r2SCAN meta-GGA gives a Ga atom (bonded to 4 O; 2.79 Å from the defect) at interstitial H (charge -1; as H on metal; nearest metals Zn at 1.6 Å, Zn at 1.7 Å, Ga at 2.5 Å, Ga at 2.8 Å and In at 3.5 Å) in amorphous InGaZnO4 (a-InGaZnO4) (remark: such values missed their lab check; a learned potential made the glass; usually not the lowest form at this charge; includes a lasting rearrangement of the glass) a nuclear quadrupole coupling constant C_Q of ⁷¹Ga of 25.3 MHz and a η_Q of 0.54.